formula  symmetry  functional  remark  formation energy per atom [eV atom⁻¹]
hexagonal Zr₂SnP  P6₃/mmc  HSE06  doubtful: it includes the strain energy of another functional's geometry  -1.09
orthorhombic PtSi₄  Ccce  PBEsol  -  -0.24
tetragonal YZrN₂  P4/mmm  PET-OMat-S (machine-learned potential)  -  -1.78
rhombohedral PbSc₂ZrO₆  R32  PBEsol  -  -2.88
orthorhombic Y₂Pt  Pnma  r²SCAN  -  -1.03
orthorhombic HfFeNiSi₂  Cccm  LDA  -  -0.80
orthorhombic TaW₇  Immm  HSE06  -  -0.06
tetragonal CuGa₂PSe₂  I4̄m2  PET-MAD-S 1.6 (machine-learned potential)  -  -0.55
tetragonal ZrPd₂In  P4/mmm  RPA@r²SCAN  -  -0.67
rhombohedral RbK₂Cu₃P₂  R3̄m  HSE06  -  -0.41
trigonal NbTi₂Si₃C₆  P3m1  r²SCAN  -  -0.14
hexagonal Sc₂Co₃Fe  P6₃/mmc  HSE06  doubtful  -0.30
monoclinic Co₃Ni₅B₈  Cm  r²SCAN  -  -0.26
tetragonal Pd₂C  I4/mcm  PBEsol+SOC  doubtful: it includes the strain energy of another functional's geometry  0.84
triclinic Cs₂SnO₂  P1̄  SCAN+rVV10  doubtful: it includes the strain energy of another functional's geometry  -1.58
rhombohedral Cd₃Zn₅Se₄Te₄  R3m  PET-OMat-S (machine-learned potential)  -  -0.53
monoclinic Nb₂SnTe₆  C2/m  r²SCAN-L  doubtful: it includes the strain energy of another functional's geometry  -0.38
Ti4Ni4GeSi3  Pm  PBEsol  -  -0.87
tetragonal Ta₄VFe₃  I4/mmm  MACE-MPA-0 (machine-learned potential)  -  -0.13
NbRu2CoAl2  Pmma  AM05  -  -0.49
tetragonal YSc₂InP  P4/mmm  HSE06  doubtful: it includes the strain energy of another functional's geometry  -0.87
tetragonal BaAl₂ZrO₆  P4/mmm  PBEsol  -  -2.94
cubic MnPt₂Sn  Fm3̄m  r²SCAN  -  -0.51
cubic Sc₄PbTe₃  Pm3̄m  HSE06  doubtful: it includes the strain energy of another functional's geometry  -1.10